Compound & Case & Method & Remark & Thermodynamic transition level ε(+1/-1) relative to the valence band maximum of amorphous In$_2$O$_3$ [eV] \\
\hline
hydrogen interstitial near the heterointerface of an amorphous HfO$_2$ film on amorphous In$_2$O$_3$ & on the a-In$_2$O$_3$ side, 1.7 Å from interface 2, bonds: 1 O at charge +1, 2 In at charge -1 & r²SCAN & one site in one model; one charge is only metastable; the same calculation in HSE06 missed its lab check & 2.97 \\